Computed values

Ru [P63/mmc], cleavage through a sheet of Sn on Ru sites in the (0001) plane, 3.95 Sn per nm² or 1 per 4 primitive cells of the plane, neutral cell, cut between atomic planes 2.13 Å apart by r2SCAN meta-GGA (remark: r2SCAN probably overstates the clean faces' magnetism) => normal traction Tn at rigid opening δ = 0.25 Å 27.4 GPa, normal traction Tn at rigid opening δ = 0.45 Å 32.8 GPa, normal traction Tn at rigid opening δ = 0.49 Å 33.0 GPa, normal traction Tn at rigid opening δ = 0.65 Å 31.7 GPa, normal traction Tn at rigid opening δ = 0.9 Å 27.3 GPa, normal traction Tn at rigid opening δ = 1.4 Å 16.4 GPa
Sc [P63/mmc], cleavage on the (11-20) plane, cut between atomic planes 1.67 Å apart by r2SCAN meta-GGA (remark: a lower, probably false magnetic state was set aside) => normal traction Tn at rigid opening δ = 0.15 Å 4.86 GPa, normal traction Tn at rigid opening δ = 0.3 Å 8.24 GPa, normal traction Tn at rigid opening δ = 0.45 Å 10.3 GPa, normal traction Tn at rigid opening δ = 0.6 Å 11.5 GPa, normal traction Tn at rigid opening δ = 0.8 Å 12.1 GPa, normal traction Tn at rigid opening δ = 0.9 Å 12.2 GPa
LiTaO3 [R3c], cleavage along the (01-12) plane, LiNbO3-type structure, cut between atomic planes 1.03 Å apart, with Li outermost on one side and O on the other by r2SCAN meta-GGA => normal traction Tn at rigid opening δ = 0.15 Å 16.1 GPa, normal traction Tn at rigid opening δ = 0.3 Å 23.1 GPa, normal traction Tn at rigid opening δ = 0.45 Å 25.2 GPa, normal traction Tn at rigid opening δ = 0.6 Å 24.6 GPa, normal traction Tn at rigid opening δ = 0.8 Å 21.5 GPa, normal traction Tn at rigid opening δ = 1.05 Å 17.3 GPa
BaF2 [Fm-3m], cleavage on the (100) plane, fluorite-type structure, a cut that shares one atomic plane's atoms between the two sides, with F outermost on both sides by r2SCAN meta-GGA (remark: this cut was chosen for its relaxed work, and a flat one may break fewer bonds) => normal traction Tn at rigid opening δ = 0.15 Å 5.19 GPa, normal traction Tn at rigid opening δ = 0.3 Å 8.81 GPa, normal traction Tn at rigid opening δ = 0.45 Å 11.0 GPa, normal traction Tn at rigid opening δ = 0.6 Å 12.1 GPa, normal traction Tn at rigid opening δ = 0.71 Å 12.3 GPa, normal traction Tn at rigid opening δ = 0.8 Å 12.2 GPa
Rh [Fm-3m], cleavage fracture on a (111) plane decorated with La_Rh substitutional defects, 4.0 La per nm² or 1 per 4 primitive cells of the plane, neutral cell, cut between atomic planes 2.19 Å apart by r2SCAN meta-GGA (remark: r2SCAN probably overstates the clean faces' magnetism) => normal traction Tn at rigid opening δ = 0.25 Å 19.6 GPa, normal traction Tn at rigid opening δ = 0.45 Å 23.8 GPa, normal traction Tn at rigid opening δ = 0.52 Å 24.0 GPa, normal traction Tn at rigid opening δ = 0.65 Å 23.4 GPa, normal traction Tn at rigid opening δ = 0.9 Å 20.2 GPa, normal traction Tn at rigid opening δ = 1.4 Å 12.5 GPa
Cu [Fm-3m], cleavage through a sheet of interstitial He in the (100) plane, 3.92 He per nm² or 1 per 4 primitive cells of the plane, neutral cell, cut between atomic planes 1.79 Å apart by r2SCAN meta-GGA => normal traction Tn at rigid opening δ = 0.25 Å 9.88 GPa, normal traction Tn at rigid opening δ = 0.45 Å 12.5 GPa, normal traction Tn at rigid opening δ = 0.56 Å 12.8 GPa, normal traction Tn at rigid opening δ = 0.65 Å 12.6 GPa, normal traction Tn at rigid opening δ = 0.9 Å 11.3 GPa, normal traction Tn at rigid opening δ = 1.4 Å 7.40 GPa
RuO2 [P4_2/mnm], cleavage along the (100) plane, rutile-type structure, cut between atomic planes 0.50 Å apart, with O outermost on both sides by r2SCAN meta-GGA (remark: alternating moments, which are left out, would lower it) => normal traction Tn at rigid opening δ = 1.4 Å 12.6 GPa, normal traction Tn at rigid opening δ = 1.9 Å 5.34 GPa, normal traction Tn at rigid opening δ = 2.6 Å 1.69 GPa, normal traction Tn at rigid opening δ = 3.6 Å 0.34 GPa
ZrB2 [P6/mmm], cleavage along the (11-20) plane, AlB2-type structure, cut between atomic planes 1.58 Å apart, with Zr and B outermost on both sides by r2SCAN meta-GGA => normal traction Tn at rigid opening δ = 0.15 Å 29.5 GPa, normal traction Tn at rigid opening δ = 0.3 Å 46.3 GPa, normal traction Tn at rigid opening δ = 0.45 Å 54.3 GPa, normal traction Tn at rigid opening δ = 0.6 Å 56.3 GPa, normal traction Tn at rigid opening δ = 0.8 Å 53.5 GPa, normal traction Tn at rigid opening δ = 1.05 Å 43.3 GPa
LiF [Fm-3m], cleavage along the (100) plane, cut between atomic planes 1.99 Å apart, with Li and F outermost on both sides by r2SCAN meta-GGA (remark: may be a few % off, from the grid) => normal traction Tn at rigid opening δ = 0.6 Å 7.46 GPa
CoSi2 [Fm-3m], cleavage fracture on a (111) plane decorated with Si_Co substitutional defects, fluorite-type structure, 2.05 Si per nm² or 1 per 4 primitive cells of the plane, neutral cell, cut between atomic planes 1.53 Å apart, with Si outermost on both sides by r2SCAN meta-GGA => normal traction Tn at rigid opening δ = 0.25 Å 26.1 GPa, normal traction Tn at rigid opening δ = 0.45 Å 29.8 GPa, normal traction Tn at rigid opening δ = 0.65 Å 27.2 GPa, normal traction Tn at rigid opening δ = 0.9 Å 20.2 GPa, normal traction Tn at rigid opening δ = 1.4 Å 6.95 GPa, normal traction Tn at rigid opening δ = 2.2 Å 2.34 GPa
Si [Fd-3m], cleavage fracture on a (111) plane decorated with As_Si substitutional defects, 7.8 As per nm² or 1 per primitive cell of the plane, neutral cell, cut between atomic planes 2.36 Å apart by r2SCAN meta-GGA (remark: the guests' form in the crystal is probably only metastable) => normal traction Tn at rigid opening δ = 0.25 Å 7.35 GPa, normal traction Tn at rigid opening δ = 0.45 Å 5.90 GPa, normal traction Tn at rigid opening δ = 0.65 Å 4.62 GPa, normal traction Tn at rigid opening δ = 0.9 Å 3.13 GPa, normal traction Tn at rigid opening δ = 1.4 Å 0.92 GPa, normal traction Tn at rigid opening δ = 2.2 Å 0.43 GPa
ZrN [Fm-3m], cleavage along the (210) plane, cut between atomic planes 1.03 Å apart, with Zr and N outermost on both sides by r2SCAN meta-GGA (remark: r2SCAN probably overstates the clean faces' magnetism) => normal traction Tn at rigid opening δ = 0.15 Å 20.7 GPa, normal traction Tn at rigid opening δ = 0.3 Å 31.5 GPa, normal traction Tn at rigid opening δ = 0.45 Å 35.8 GPa, normal traction Tn at rigid opening δ = 0.53 Å 36.3 GPa, normal traction Tn at rigid opening δ = 0.6 Å 36.0 GPa, normal traction Tn at rigid opening δ = 0.8 Å 32.7 GPa